Relaxed structures from a DFT study of the aqueous cleavage of the In-N bond of In(OH)F(H2O)-NHIn(OH)2(H2O) (a cluster model of InN) by acid hydrolysis with H3O⁺; 3 further explicit waters, hydrolysis

They can include metastable forms and fragments. Learned potentials proposed many of the starting structures.

The products' complex (1 F, 17 H, 2 In, 1 N and 9 O atoms, charge +1, singlet), relaxed in B3LYP-D4 in a continuum of water:
30
pbc="F F F"
O 0.124 -1.527 1.955
In -1.178 -2.237 0.493
O -1.751 -4.186 0.18
O 1.581 0.505 1.493
N -3.09 -1.727 1.601
In 1.345 1.578 -0.449
O 1.134 3.561 0.77
O 0.901 2.823 -2.377
F 1.542 -0.205 -1.583
O -0.737 1.427 -0.234
O 3.33 2.154 -0.567
O -1.768 -0.71 -0.947
O 0.626 -2.462 -0.877
H -0.332 -1.393 2.8
H -1.089 -4.639 -0.363
H 2.496 0.225 1.651
H 0.985 -0.321 1.665
H -3.916 -1.945 1.036
H 0.24 3.941 0.742
H 0.244 2.418 -2.968
H 1.691 2.963 -2.926
H -3.175 -2.252 2.476
H -3.138 -0.732 1.838
H 3.815 1.51 -1.104
H 1.018 -1.572 -1.145
H 1.728 4.272 0.476
H -1.461 -0.912 -1.846
H -1.332 0.229 -0.681
H 1.347 -2.969 -0.469
H -1.183 2.185 -0.64

The reactants' complex (1 F, 17 H, 2 In, 1 N and 9 O atoms, charge +1, singlet), relaxed in B3LYP-D4 in a continuum of water:
30
pbc="F F F"
O -0.097 -2.807 -0.138
In -1.566 -1.082 -0.351
O -3.12 -2.412 -0.385
O 1.127 2.374 0.258
N -0.52 -0.011 1.193
In 1.641 0.226 0.855
O -3.03 0.778 -0.429
O 1.885 -1.862 1.186
F 3.623 0.803 0.861
O 1.771 0.948 3.063
O 1.806 -0.079 -1.388
O -0.911 2.227 -1.488
O -0.646 -0.354 -2.097
H 0.738 -2.518 0.397
H -3.96 -1.93 -0.435
H 1.879 2.836 -0.147
H 0.393 2.395 -0.422
H -0.63 -0.513 2.079
H -2.482 1.512 -0.797
H -3.764 0.66 -1.053
H 2.753 -2.173 0.89
H 2.685 0.969 3.394
H -0.96 0.902 1.335
H 2.329 -0.872 -1.588
H 0.879 -0.247 -1.776
H -0.472 -3.576 0.319
H -0.769 1.339 -1.919
H -0.951 2.878 -2.205
H -0.909 -0.81 -2.909
H 1.278 0.401 3.698
